Calculated properties

CH2CCH(a) → CHCCH(a) + H(a) on the Rh(211) facet by rev-vdW-DF2 (remark: not checked against measurements) => reaction energy for separately adsorbed reactants and products -0.14 eV
amorphous HfO2 surface bearing 6.7 OH groups per nm², reaction C3H9Si* + H2O → C3H10OSi + H* at a full inhibitor layer of (dimethylamino)trimethylsilane (bound by SiMe3(NMe2) + H* → SiC3H9* + C2H7N; 2.5 per nm²), supercell area of 1.19 nm² by ωB97M-V//r2SCAN+rVV10 (remark: r2SCAN+rVV10 missed its lab check on layers' densities and losses; one patch of a glass that a learned potential made) => ΔE_rxn (separated reactants → adsorbed products) -0.24 eV, reaction energy from the separated reactants to the separated products 0.51 eV, desorption energy of the gaseous by-product 0.75 eV
surface step SiClOH(ads) → OH(ads) + SiCl(ads) on CsCl-structured RuSi(110) with mixed Ru/Si termination by RPBE//rev-vdW-DF2 (remark: not checked against measurements) => reaction energy for separately adsorbed reactants and products 0.71 eV
reaction RuF5* + H* → RuF4* + HF* on Al-terminated RuAl(100) by RPBE//rev-vdW-DF2 (remark: this method puts whole depositions too far uphill) => reaction energy for separately adsorbed reactants and products 0.05 eV
reaction cyclo[C(CH2CH3)(SiH)CHCHCHCH]* → (EtCp)* + SiH* on Ni/Si-terminated NiSi(010) (axes b < a < c) by rev-vdW-DF2 (remark: not checked against measurements) => reaction energy for separately adsorbed reactants and products -0.41 eV
reaction CO* → C* + O* on Si-terminated C49-TiSi2(021) (axes a < c < b) by optB88-vdW//rev-vdW-DF2 (remark: not checked against measurements) => reaction energy for separately adsorbed reactants and products -1.78 eV
MoO2Br(a) → MoO2(a) + Br(a) on the Mo(111) facet by rev-vdW-DF2 (remark: this method puts whole depositions too far uphill) => reaction energy for separately adsorbed reactants and products -0.20 eV
dissociation of adsorbed BC into adsorbed B and C on the Si-terminated (10-12) surface of NbSi2 by r2SCAN+rVV10//rev-vdW-DF2 (remark: not checked against measurements) => reaction energy for separately adsorbed reactants and products 0.51 eV
the reaction cyclo[CCCH2CH2CCCH2CH]* → CCH2CH2CCCH2CHC* on Ir(111) by rev-vdW-DF2 (remark: not checked against measurements) => reaction energy for separately adsorbed reactants and products -0.80 eV
elementary step Mo(OH)* + H* → Mo* + H2O* on Mo3Si(110) with Si termination by optB88-vdW//rev-vdW-DF2 (remark: this method puts whole depositions too far uphill) => reaction energy for separately adsorbed reactants and products 0.82 eV
clean Cu(111) surface, reaction C4H9S* + H2O → BuSH + OH* at a full inhibitor layer of butanethiol (bound by BuSH → C4H9S* + ½ H2; 6.1 per nm²), supercell area of 1.48 nm² by r2SCAN+rVV10 (remark: this method missed its lab check on layers' densities and losses) => ΔE_rxn (separated reactants → adsorbed products) 0.85 eV, reaction energy from the separated reactants to the separated products 1.75 eV, energy of the separated products relative to the separated reactants, with surface annealing 1.51 eV, desorption energy of the gaseous by-product 0.89 eV
dissociation step *Hf(NH)Br2 → *HfBr2 + *NH on the (100) facet of HfN terminated by both Hf and N by r2SCAN+rVV10//rev-vdW-DF2 (remark: this method puts whole depositions too far uphill; the program warned about an electronic state) => reaction energy for separately adsorbed reactants and products 1.43 eV
SiN* → N* + Si* on Si-terminated tetragonal MoSi2(112) by r2SCAN+rVV10//rev-vdW-DF2 (remark: not checked against measurements; the surface itself rearranges) => reaction energy for separately adsorbed reactants and products -0.02 eV
CH3C(CH2)CH3(a) → CH3C(CH2)CH2(a) + H(a) on the Ru(0001) facet by rev-vdW-DF2 (remark: not checked against measurements) => reaction energy for separately adsorbed reactants and products -0.48 eV
the reaction AlCl3I* → AlCl2I* + Cl* on Al/Sc-terminated Al3Sc(111) by optB88-vdW//rev-vdW-DF2 (remark: this method puts whole depositions too far uphill) => reaction energy for separately adsorbed reactants and products -0.70 eV
W(110) surface reaction step WOF4(s) + AlH3(s) → AlH3F(s) + WOF3(s), with (s) denoting an adsorbed surface species by optB88-vdW//rev-vdW-DF2 (remark: this method puts whole depositions too far uphill) => reaction energy for separately adsorbed reactants and products -1.71 eV
H-covered Si(001)-2×1, calculated in a cell of four dimers, reaction H* + H* → H2(g) (recombinative desorption) at neighbouring atoms of two dimers in one row (Si-H and Si-H), 1.18 nm² cell by RPBE//r2SCAN+rVV10 (remark: not checked against measurements) => ΔE to the non-interacting products (reaction energy) 2.09 eV, pre-desorption reaction energy (to adsorbed products) 2.11 eV, desorption energy of the gaseous product -0.02 eV
C2H5* dissociation to C2H4* and H* on the Co/Si-terminated CoSi(100) surface with 15.4 preadsorbed Si atoms per nm², A = 1.17 nm² by RPBE//rev-vdW-DF2 (remark: not checked against measurements; the surface itself rearranges; the layer rearranges into a higher form than its reference, and a lower one may exist) => reaction energy for separately adsorbed reactants and products 0.02 eV
non-crystalline SiC hydrogenated to 42 at.% H (cell formula Si40C44H60), reaction Si-C + H2O → Si-OH + H-C of one molecule with one Si-C bond, for cleavage of one typical Si–C bond of length 1.88 Å, Si center bound to 4 C, departing C bound to 2 H and 2 Si, angles at C of 107°, 108° and 111° to the bond by PBE0-D3(BJ) on r2SCAN+rVV10 geometries (remark: the same calculation in r2SCAN+rVV10 missed its lab check on reaction energies; the glass is a bond-switching model) => reaction energy relative to the gas-phase molecule and the pristine glass (negative = exothermic) 0.58 eV
amorphous Al2O3 surface bearing 7.2 OH groups per nm², reaction MoCl5 → MoCl4* + Cl* at a full inhibitor layer of CF3C2H4SH (bound by CF3C2H4SH + OH* → C3H4SF3* + H2O; 2.7 per nm²), less one molecule per cell,, supercell area of 1.11 nm² by r2SCAN+rVV10 (remark: not checked against measurements; a product has no bond to the surface, and might desorb; one patch of a glass that a learned potential made; other bonds change too; the slab has a lower form) => ΔE_rxn (separated reactants → adsorbed products) -2.29 eV
otherwise H-covered Si(001)-2×1, reaction PH2* + H* → PH* + H2(g) (elimination from an adsorbed fragment; the group's H leaves with the other site's H, and its P atom bonds to that site) at neighbouring atoms of two dimers in one row (Ge-PH2 and Ge-H), 2.36 nm² cell by RPBE//r2SCAN+rVV10 (remark: not checked against measurements) => ΔE to the non-interacting products (reaction energy) 1.11 eV, pre-desorption reaction energy (to adsorbed products) 1.13 eV, desorption energy of the gaseous product -0.02 eV
CH3NH2(ads) → CH2NH2(ads) + H(ads) on Al-terminated Al3Ti(110) by rev-vdW-DF2 (remark: not checked against measurements) => reaction energy for separately adsorbed reactants and products 0.38 eV
pristine TiC(100), reaction HfCl4 → HfCl3* + Cl*, supercell area of 1.21 nm² by r2SCAN+rVV10 (remark: not checked against measurements) => ΔE_rxn (separated reactants → adsorbed products) -1.21 eV
MoO2(HBr)(NH2)* dissociation to MoO2(NH2)* + HBr* on β-Mo2N(001) (Mo/N termination) by optB88-vdW//rev-vdW-DF2 (remark: this method puts whole depositions too far uphill) => reaction energy for separately adsorbed reactants and products -0.06 eV
Al(N(CH3)2)Cl_ads → Al(N(CH3)2)_ads + Cl_ads on Al3Ta(110) (Al termination) by rev-vdW-DF2 (remark: this method puts whole depositions too far uphill) => reaction energy for separately adsorbed reactants and products 0.75 eV
dehydrated a-SiO2 (1.4 free OH nm⁻², strained and exposed Si), reaction MoOCl4 → MoOCl4* (with its Mo=O added across a bond of the surface's Si, which opens), supercell area of 1.45 nm² by HSE06-D3(BJ)//r2SCAN+rVV10 (remark: not checked against measurements; one patch of a glass that a learned potential made; the slab has a lower form) => ΔE_rxn (separated reactants → adsorbed products) -1.42 eV
reaction Ni(iPr-dad)2* → Ni(CH3CH(CH2)NCHCHNCH(CH3)CH3)(iPr-dad)* + H* on Ni-terminated δ-Ni2Si(100) (axes b < a < c), iPr-dad: 1,4-diisopropyl-1,4-diazabutadiene by optB88-vdW//rev-vdW-DF2 (remark: this method puts whole depositions too far uphill) => reaction energy for separately adsorbed reactants and products -0.80 eV
RhH(CO)2(ads) → Rh(CO)2(ads) + H(ads) on RhAl(110) with mixed Al/Rh termination by rev-vdW-DF2 (remark: this method puts whole depositions too far uphill) => reaction energy for separately adsorbed reactants and products -0.44 eV
CH2CHCH2(ads) → CH2CCH2(ads) + H(ads) on Si-terminated NiSi2(111) by optB88-vdW//rev-vdW-DF2 (remark: not checked against measurements) => reaction energy for separately adsorbed reactants and products 0.23 eV
pristine RuO2(110), reaction aniline → C6H6N* + H* (by C-H scission), supercell area of 1.18 nm² by optB88-vdW//r2SCAN+rVV10 (remark: not checked against measurements; its electronic state is in doubt; r2SCAN+rVV10's magnetism here may be an artefact) => ΔE_rxn (separated reactants → adsorbed products) -2.36 eV
a-Si3N4 with 4.3 NH2/nm² and 4.3 NH/nm², reaction Mo(cht)(CO)3 → Mo(cht)(CO)2* + CO (Mo(cht)(CO)3 = tricarbonyl(cycloheptatriene)molybdenum), supercell area of 1.16 nm² by optB88-vdW//r2SCAN+rVV10 (remark: not checked against measurements; its edge-sharing tetrahedra may be unusually reactive; one patch of a glass that a learned potential made; the slab has a lower form) => ΔE_rxn (separated reactants → adsorbed products) -0.13 eV, reaction energy from the separated reactants to the separated products 0.10 eV, desorption energy of the gaseous by-product 0.23 eV
the reaction SiH3SiH* → SiH3* + SiH* on Si-terminated MnP-type RhSi(011) (axes b < a < c) by optB88-vdW//rev-vdW-DF2 (remark: not checked against measurements) => reaction energy for separately adsorbed reactants and products -0.39 eV